Computed values

When PuCsHBr6 [P1, no. 1] is calculated with r2SCAN+U, the volume is 38.8 Å3/atom.